DFT results

Sc-substituted wurtzite AlN (25% cation-site substitution), (0001)-oriented film at -3% epitaxial strain, biaxial, one Al36Sc12N48 special quasirandom structure, uniform switching through the hexagonal layered (h-BN-type) phase by HSE06 on r2SCAN+rVV10 geometries => calculated bandgap (at the transition state) 2.95 eV